First-principles data

formula & symmetry & system & method & remark & isotropic ¹³⁹La hyperfine coupling a [MHz] & axial ¹³⁹La hyperfine coupling b (A∥ = a + 2b) [MHz] \\
\hline
hexagonal La$_{2}$O$_{3}$ & P$\bar{3}$m1 & Co replacing La, charge +1, spin 5/2, about C3v symmetry, nucleus: La with 7 O at 2.32 to 2.72 Å, 3.35 Å from the atom with the most spin, mean of 3 alike & HSE & hardly checked against measurements for such a metal; the isotropic part lacks core polarization & 7.87 & 1.93 \\
HfZrO$_{4}$ & Pc & interstitial H paired with La replacing Hf, polar orthorhombic phase, Hf and Zr in alternate (001) planes, charge -1, spin 1/2, about C1 symmetry, nucleus: La with 8 O at 2.23 to 2.96 Å and 1 H at 2.46 Å, part of the defect, 3.43 Å from the atom with the most spin & PBEsol on HSE06 geometries & hardly checked against measurements for such a metal; this charge is never the stable one; the isotropic part lacks core polarization & -3.28 & 5.44 \\